| compound | case | functional | remark | quadrupole coupling constant C_Q of ¹¹⁵In [MHz] | asymmetry η_Q of the quadrupole coupling tensor |
|---|---|---|---|---|---|
| amorphous-phase InGaZnO4 | In atom (bonded to 5 O; 3.93 Å from the defect) at an O vacancy holding one H (charge -1; as H on metal; the missing O was bonded to 1 In and 2 Ga; nearest metals Ga at 1.5 Å, Zn at 1.6 Å, Zn at 2.3 Å, Ga at 2.5 Å and Ga at 3.0 Å) | DFT-r2SCAN | such values missed their lab check, which had only other elements; a learned potential made the glass; metals trap two of the electrons, and in HSE06 such forms are almost never as stable as charge +1 | 210 | 0.62 |